An O atom (neighbours Ga at 1.82 Å (which has 4 O), In at 2.17 Å (6 O), Ga at 2.24 Å (5 O); 3.92 Å from the defect) at an O vacancy (charge +2; the missing O was bonded to 2 Ga and 1 Zn; nearest metals Ga at 2.2 Å, Zn at 2.5 Å, Ga at 2.9 Å, Ga at 3.0 Å and Ga at 3.2 Å) in a-In–Ga–Zn–O with cation ratio In:Ga:Zn = 1:4:1 was studied in LAK ΔSCF on r2SCAN geometries (remark: not checked against measurements; a learned potential made the glass; includes a lasting rearrangement of the glass; without the cell's charged background, about 0.2 eV higher per unit of positive charge), where its O 1s XPS binding energy shift vs. the mean over O atoms in the defect-free film equals -0.54 eV.
An O atom (neighbours Ga at 1.85 Å (which has 4 O), Ga at 2.08 Å (5 O), In at 2.12 Å (5 O); 2.16 Å from the defect) at an O vacancy (charge +2; the missing O was bonded to 1 In and 3 Ga; nearest metals In at 2.0 Å, Ga at 2.3 Å, Ga at 2.3 Å, Ga at 2.6 Å and Ga at 3.4 Å) in a-In–Ga–Zn–O with cation ratio In:Ga:Zn = 1:2:1 was studied in HSE06 ΔSCF on r2SCAN geometries (remark: not checked against measurements; a learned potential made the glass; includes a lasting rearrangement of the glass; without the cell's charged background, about 0.2 eV higher per unit of positive charge), where its O 1s XPS binding energy shift vs. the mean over O atoms in the defect-free film equals 0.48 eV.
An O atom (bonded to 1 Ga at 1.94 Å and 3 Zn at 1.98 to 2.09 Å; 2.9 Å from the defect's centre; 2.2 Å into the amorphous InGaZnO4 from the interface) at interstitial O (charge -2; 1.8 Å into the amorphous InGaZnO4 from the interface) in a stack of amorphous SiO$_{2}$/amorphous InGaZnO$_{4}$ heterostructure was studied in PBEsol ΔSCF on HSE06 geometries (remark: atoms' shifts narrowly missed their lab check; one small model of the interface; includes a wider rearrangement of the stack), where its O 1s binding energy shift relative to the average inside the defect-free amorphous InGaZnO$_{4}$ equals 0.02 eV, its O 1s initial-state shift with respect to the average binding energy in the interior of the amorphous InGaZnO$_{4}$ without the defect equals -0.07 eV and its O 1s CLS, screening part (ref. mean line inside defect-free a-InGaZnO$_{4}$) equals 0.09 eV.
Within r2SCAN ΔSCF on HSE06 geometries, an O atom (bonded to 2 Zr at 2.04 to 2.12 Å and 1 Hf at 2.21 Å; 3.5 Å from the defect's centre; 1.3 Å into the amorphous Hf0.5Zr0.5O2 from the interface) at an O vacancy (charge +2; 2.7 Å into the amorphous Hf0.5Zr0.5O2 from the interface) in a stack of amorphous Hf$_{0.5}$Zr$_{0.5}$O$_{2}$/amorphous SiO$_{2}$ heterostructure (remark: atoms' shifts narrowly missed their lab check; one small model of the interface; includes a wider rearrangement of the stack; atoms move off their sites) is found to have an O 1s binding energy shift relative to the average inside the defect-free amorphous Hf$_{0.5}$Zr$_{0.5}$O$_{2}$ of 0.80 eV.
A surface O atom (bonded to 3 La, and to Si of the adsorbate; 0.6 Å above the adsorbate-free surface's top heavy atom) beside reacted SiCl4 (split into Cl3Si (on La and O) and Cl (on La)) on bare (0001)-oriented slab of hexagonal La$_{2}$O$_{3}$ (areal coverage of 0.83 per square nanometer) was studied in HSE06 ΔSCF on r2SCAN+rVV10 geometries (remark: its lab check passed, but had no case like this; the substrate's O line converged slowly; other products may be lower; a little less sure, as it converged slowly), where its O 1s chemical shift referenced to the substrate's own O 1s line equals 2.97 eV.
Within PBEsol ΔSCF on r2SCAN+rVV10 geometries, an O atom (in H5O3Si2; bonded to O and Si; accepting an H bond from O) of the adsorbed product of the step O-SiH2(SiH3)* + O3 → O-SiH(SiH3)(OOOH)* (earlier: Si3H8 binds at O-H and loses SiH3 as SiH4) on α-cristobalite SiO2(101) with 4.9 single silanols per nm² (coverage 0.61 per nm²) (remark: not checked against measurements; the product may have lower forms; less sure, as electrons probably drifted into a level that the hole pulls down) is found to have an O 1s BE shift (reference: O attached to O in O$_{3}$ vapor) of -3.31 eV.
Within PBEsol ΔSCF on r2SCAN geometries, an O atom (bonded to 3 Al at 1.80 to 1.82 Å; 5.2 Å from the defect's centre; 3.8 Å into the amorphous Al2O3 from the electrode's outer plane) at an O vacancy (2.0 Å into the amorphous Al2O3 from the electrode's outer plane) in a stack of amorphous Al$_{2}$O$_{3}$ sandwiched between TaN(001) electrodes with 4.8 additional O atoms/nm² (remark: atoms' shifts narrowly missed their lab check; one small model of the interface; the stack has a lower, rebuilt form; includes a wider rearrangement of the stack) is found to have an O 1s chemical shift relative to the same atom in the absence of the defect of 0.04 eV, an initial-state O 1s binding energy shift relative to the same atom in the defect-free structure of 0.06 eV and a final-state component of the O 1s CLS vs. the same atom in the defect-free cell of -0.02 eV.
An O atom (bonded to 2 Si at 1.62 to 1.64 Å with an angle of 146°; 4.3 Å from the defect's centre; 0.5 Å into the amorphous SiO2 from the interface) at a Si vacancy with added 2 H (charge -1; spin moment 1 μB; 3.4 Å into the Si from the interface) in a stack of SiO$_{2}$ on (001) silicon (model 3) was studied in HSE06 ΔSCF (remark: atoms' shifts narrowly missed their lab check; one small model of the interface; the mean of any spin-split line), where its O 1s binding energy shift relative to the average inside the defect-free amorphous SiO$_{2}$ equals -1.19 eV.
An O atom (in Cl2MoO2; bonded to Mo) of reacted MoO2Cl2 (turned into Cl2FMoO2 (with F from the slab, on F and Ti)) on fluorinated anatase TiO$_{2}$ (101), terminal F density 5.2 nm⁻², bridging F density 5.2 nm⁻² (areal coverage of 0.86 per square nanometer) was studied in r2SCAN ΔSCF on r2SCAN+rVV10 geometries (remark: not checked against measurements; other products may be lower), where its chemical shift ΔE$_{b}$ of the oxygen 1s binding energy relative to oxygen bonded to molybdenum in MoO$_{2}$Cl$_{2}$ vapour equals 0.19 eV, its O 1s CLS in the initial-state approximation, relative to O bonded to Mo in isolated MoO$_{2}$Cl$_{2}$ molecules equals 1.75 eV and its final-state term of ΔBE(O 1s) vs. gas-phase MoO$_{2}$Cl$_{2}$ (reference O bonded to Mo) equals -1.56 eV.
An O atom (neighbours In at 2.08 Å (which has 5 O), In at 2.09 Å (5 O), In at 2.15 Å (5 O)) in In-Ga-O in the amorphous phase (In:Ga at. ratio 1:2) (defect-free quenched configuration #3) was studied in HSE06 ΔSCF on r2SCAN geometries (remark: not checked against measurements; a learned potential made the glass), where its O 1s XPS binding energy shift vs. the mean over O atoms in the defect-free film equals -0.67 eV.
Within PBEsol ΔSCF on r2SCAN geometries, the O$_{\mathrm{S}}$–Nb$_{\mathrm{Mo}}$ center in molybdenite (molybdenum disulfide) (P6$_{3}$/mmc, hexagonal) (2H polytype, at the measured lattice, charge -1, atom: O with 2 Mo at 2.07 Å and 1 Nb at 2.08 Å, part of the defect) (remark: such values missed their lab check) is found to have an O 1s XPS chemical shift vs. O on the S site (q = 0) of -0.58 eV.
Within r2SCAN ΔSCF on HSE06 geometries, an O atom (bonded to 3 Hf at 2.12 to 2.34 Å; 3.5 Å from the defect's centre; 2.1 Å into the amorphous HfO2 from the interface) at an O vacancy (charge +2; 4.4 Å into the amorphous HfO2 from the interface) in a stack of amorphous HfO$_{2}$/amorphous In$_{3}$GaZn$_{2}$O$_{8}$ heterostructure (remark: atoms' shifts narrowly missed their lab check; one small model of the interface; includes a wider rearrangement of the stack; atoms move off their sites; the defect has rebonded away from its first site) is found to have an O 1s binding energy shift relative to the average inside the defect-free amorphous HfO$_{2}$ of 0.32 eV.
Within PBEsol ΔSCF on r2SCAN+rVV10 geometries, an O atom (bonded to H and O, and to Hf of the surface) of intact adsorbed H2O2 on hydroxylated monoclinic HfO2(001), with 7.6 bridging OH per nm² (coverage 0.95 per nm²) (remark: not checked against measurements; less sure, as electrons probably drifted into a level that the hole pulls down) is found to have a ΔE$_{B}$(O 1s) relative to gas-phase H$_{2}$O$_{2}$ (O bonded to H and O) of -1.06 eV.
Within HSE06 ΔSCF on r2SCAN geometries, the O atom (of those within 4 Å) whose 1s level changes most at an O vacancy (charge +2) in amorphous In-Ga-Zn oxide (In:Ga:Zn = 1:3:6) (remark: not checked against measurements; a learned potential made the glass; without the cell's charged background, about 0.2 eV higher per unit of positive charge; some sites aren't minima in HSE06; most sites include a lasting rearrangement of the glass) is found to have a site-averaged oxygen 1s core-electron binding energy shift (ΔCEBE) for the 6 sites bonded to 1 gallium and 3 zinc atoms, relative to the oxygen mean in the defect-free film of 0.88 eV, an average O 1s chemical shift for oxygen bonded to 1 In, 1 Ga and 1 Zn (4 sites, relative to the mean oxygen binding energy in the defect-free film) of -0.05 eV, an average O 1s chemical shift for oxygen bonded to 1 In, 1 Ga and 2 Zn (7 sites, relative to the mean oxygen binding energy in the defect-free film) of 0.63 eV, a site-averaged oxygen 1s core-electron binding energy shift (ΔCEBE) for the 3 sites bonded to 1 indium and 3 zinc atoms, relative to the oxygen mean in the defect-free film of 0.10 eV and an O 1s core-level shift (CLS) averaged over the 3 sites with 4 Zn as bonded neighbours and referenced to the mean O binding energy in the defect-free film of 0.43 eV.
The Ge$_{\mathrm{Ga}}$–Ca$_{\mathrm{Ga}}$ center in monoclinic gallium oxide (charge 0, on the Ga site with 6 O at 1.94 to 2.07 Å and the Ga site with 4 O at 1.84 to 1.87 Å, atom: O with 1 Ge at 1.73 Å, 1 Ga at 1.84 Å and 1 Ca at 2.21 Å, 1.7 Å from the defect) was studied in r2SCAN ΔSCF (remark: such values missed their lab check), where its O 1s core-level shift relative to the same site in the perfect crystal equals 0.30 eV, its ΔE$_{B}$(O 1s) relative to the perfect-crystal O site average equals 0.42 eV, its initial-state term of ΔE$_{B}$(O 1s) (defective minus perfect crystal, same site) equals 0.11 eV and its final-state relaxation contribution to the O 1s BE shift from the perfect-lattice value at the same site equals 0.19 eV.
Within LAK ΔSCF on r2SCAN geometries, an O atom (neighbours Ga at 1.91 Å (which has 4 O), In at 2.15 Å (4 O), In at 2.23 Å (6 O), In at 2.30 Å (5 O); 2.61 Å from the defect) at an O vacancy with one H 2.6 Å away (charge -1; as H on metal; the missing O was bonded to 3 In and 1 Ga; the metals nearest to the vacant site are In at 1.7 Å, Ga at 2.2 Å, In at 2.2 Å, Ga at 2.5 Å and Ga at 3.5 Å) in amorphous In-Ga oxide (In:Ga = 2:1) (remark: not checked against measurements; a learned potential made the glass; metals trap two of the electrons, and in HSE06 such forms are almost never as stable as charge +1; without the cell's charged background, about 0.2 eV higher per unit of positive charge) is found to have an O 1s XPS binding energy shift vs. the mean over O atoms in the defect-free film of 0.18 eV.
The Ti$_{\mathrm{Hf}}$–La$_{\mathrm{Hf}}$ center in HZO (Pc, monoclinic) (polar orthorhombic phase, Hf and Zr in alternate (001) planes, charge -1, atom: O with 1 Ti at 1.81 Å, 1 Zr at 2.22 Å and 1 La at 2.44 Å, 1.8 Å from the defect) was studied in r2SCAN ΔSCF (remark: such values missed their lab check), where its O 1s core-level shift relative to the same site in the perfect crystal equals -0.19 eV, its ΔE$_{B}$(O 1s) relative to the perfect-crystal O site average equals -0.41 eV, its initial-state term of ΔE$_{B}$(O 1s) (defective minus perfect crystal, same site) equals 0.17 eV and its final-state relaxation contribution to the O 1s BE shift from the perfect-lattice value at the same site equals -0.36 eV.
Within r2SCAN ΔSCF on HSE06 geometries, an O atom (bonded to 3 Al at 1.79 to 1.96 Å and 1 Hf at 2.39 Å; 1.9 Å into the amorphous Al2O3 from the interface) in a stack of amorphous HfO$_{2}$/amorphous Al$_{2}$O$_{3}$ heterostructure (remark: atoms' shifts narrowly missed their lab check; one small model of the interface) is found to have an O 1s binding energy shift relative to the average inside the amorphous Al$_{2}$O$_{3}$ of 0.44 eV.
An O atom (bonded to 2 Si at 1.65 to 1.69 Å with an angle of 144°; 1.1 Å from the defect's centre; 0.4 Å into the 4H-SiC from the interface at the Si face (0001) of 4H-SiC) at a C vacancy (charge 0; 1.3 Å into the 4H-SiC from the interface at the Si face (0001) of 4H-SiC) in a stack of SiO$_{2}$/4H-SiC (polar faces) was studied in PBEsol ΔSCF on HSE06 geometries (remark: atoms' shifts narrowly missed their lab check; one small model of the interface; atoms move off their sites), where its O 1s chemical shift relative to the same atom in the absence of the defect equals -0.07 eV, its initial-state O 1s binding energy shift relative to the same atom in the defect-free structure equals 0.54 eV and its final-state component of the O 1s CLS vs. the same atom in the defect-free cell equals -0.61 eV.
An O atom (bonded to C and Hf, and to Al of the surface) of intact adsorbed Hf(OEt)4 on a-Al$_{2}$O$_{3}$ with OH coverage of 7.2 nm⁻² (areal coverage of 0.45 per square nanometer) was studied in HSE06 ΔSCF on r2SCAN+rVV10 geometries (remark: not checked against measurements; one small patch, and a learned potential made the glass; the surface is metastable, as it has a lower form; a bond of the surface opens), where its core-level O 1s binding-energy shift (relative to O bonded to C and Hf in gaseous Hf(OEt)4, a mean over 4 such atoms) equals -0.43 eV.
Within HSE06 ΔSCF, an O atom (bonded to 3 Si at 1.79 to 1.80 Å; 4.9 Å from the defect's centre; 4.7 Å into the amorphous SiO2 from the interface) at an O vacancy (charge +2; 2.0 Å into the amorphous SiO2 from the interface) in a stack of monoclinic HfO$_{2}$(001) slab supported on non-crystalline SiO$_{2}$ (remark: atoms' shifts narrowly missed their lab check; one small model of the interface; atoms move off their sites) is found to have an O 1s chemical shift relative to the same atom in the absence of the defect of 3.11 eV.
An O atom (neighbours Ga at 1.81 Å (which has 4 O), Zn at 1.89 Å (4 O), Zn at 1.95 Å (4 O); 2.65 Å from the defect) at interstitial H (charge -1; as H on metal; nearest metals Zn at 1.6 Å, Zn at 1.7 Å, Ga at 2.8 Å, Ga at 3.3 Å and Zn at 3.4 Å) in Ga-Zn-O in the amorphous phase (Ga:Zn at. ratio 1:1) was studied in HSE06 ΔSCF on r2SCAN geometries (remark: not checked against measurements; a learned potential made the glass; usually not the lowest form at this charge; includes a lasting rearrangement of the glass; without the cell's charged background, about 0.2 eV higher per unit of positive charge), where its O 1s XPS binding energy shift vs. the mean over O atoms in the defect-free film equals -0.37 eV.
An O atom (neighbours Ga at 1.97 Å (which has 4 O), Zn at 1.99 Å (4 O), In at 2.18 Å (5 O), In at 2.22 Å (6 O); 2.63 Å from the defect) at an O vacancy holding one H (charge +1; as H on metal; the missing O was bonded to 1 In, 1 Ga and 1 Zn; nearest metals Ga at 1.7 Å, In at 2.0 Å, Zn at 3.2 Å, Ga at 3.2 Å and In at 3.7 Å) in a-In–Ga–Zn–O with cation ratio In:Ga:Zn = 3:2:1 was studied in HSE06 ΔSCF on r2SCAN geometries (remark: not checked against measurements; a learned potential made the glass; includes a lasting rearrangement of the glass; without the cell's charged background, about 0.2 eV higher per unit of positive charge), where its O 1s XPS binding energy shift vs. the mean over O atoms in the defect-free film equals 0.41 eV.
Within LAK ΔSCF on r2SCAN geometries, an O atom (neighbours Ga at 1.90 Å (which has 4 O), Ga at 1.91 Å (4 O), In at 2.12 Å (5 O); 2.14 Å from the defect) at an O vacancy holding one H (charge +1; as H on metal; the missing O was bonded to 1 In and 2 Ga; nearest metals Ga at 1.7 Å, Ga at 1.8 Å, In at 2.6 Å, Ga at 3.3 Å and In at 3.7 Å) in amorphous In-Ga oxide (In:Ga = 1:5) (remark: not checked against measurements; a learned potential made the glass; without the cell's charged background, about 0.2 eV higher per unit of positive charge) is found to have an O 1s XPS binding energy shift vs. the mean over O atoms in the defect-free film of 0.28 eV.